Calculated properties

crystal & case & functional & remark & result \\
\hline
a 3-atom Mg cluster on Ru(0001), with a quarter layer of O in hcp hollows (2×2) & lowest flat-lying form & r²SCAN+rVV10 & the slab's magnetism may be an artefact & smallest Mg-Mg separation within the cluster 2.93 Å; distance to the nearest surface O atom 1.95 Å; net Bader charge of the cluster 3.92 e; net spin magnetisation of the cluster by Hirshfeld partitioning 0.0 μB; cluster–substrate binding energy excluding the relaxation of the detached cluster (positive = bound) 7.29 eV \\
cluster of 4 Mg atoms on a single layer of 1T-HfS2 & most favorable stacked or standing-up configuration & r²SCAN+rVV10 & - & smallest Mg-Mg separation within the cluster 2.87 Å; distance to the nearest surface S atom 2.48 Å; net spin magnetisation of the cluster by Hirshfeld partitioning 0.7 μB; cluster–substrate binding energy excluding the relaxation of the detached cluster (positive = bound) 4.56 eV \\
Mg cluster with 2 atoms on Al(111) & most stable of the structures adsorbed flat & r²SCAN+rVV10 & - & smallest Mg-Mg separation within the cluster 2.99 Å; distance to the nearest surface Al atom 2.86 Å; net spin magnetisation of the cluster by Hirshfeld partitioning 0.0 μB; cluster–substrate binding energy excluding the relaxation of the detached cluster (positive = bound) 2.72 eV \\
Mg_2 cluster on the clean TiN(100) surface & most stable of the structures adsorbed flat & r²SCAN+rVV10 & - & smallest Mg-Mg separation within the cluster 3.01 Å; distance to the nearest surface N atom 2.14 Å; net spin magnetisation of the cluster by Hirshfeld partitioning 0.0 μB; cluster–substrate binding energy excluding the relaxation of the detached cluster (positive = bound) 2.22 eV \\
5-atom Mg cluster on α-cristobalite SiO2(101) at 4.9 F nm⁻² & most favorable stacked or standing-up configuration & r²SCAN+rVV10 & - & smallest Mg-Mg separation within the cluster 2.95 Å; distance to the nearest surface F atom 3.29 Å; net Bader charge of the cluster 0.19 e; net spin magnetisation of the cluster by Hirshfeld partitioning 0.1 μB; cluster–substrate binding energy excluding the relaxation of the detached cluster (positive = bound) 0.37 eV \\
Mg_2 on θ-TaN(0001) terminated by 1 ML NH at the next N sites & most stable of the structures adsorbed flat & DFT-PBEsol & an idealized termination & smallest Mg-Mg separation within the cluster 2.95 Å; distance to the nearest surface N atom 2.07 Å; net Bader charge of the cluster 2.35 e; net spin magnetisation of the cluster by Hirshfeld partitioning 0.0 μB; cluster–substrate binding energy excluding the relaxation of the detached cluster (positive = bound) 3.24 eV \\